* monoclinic Na7CuMo4O16 (P2/m, #10): HSE theoretical bandgap energy 2.97 eV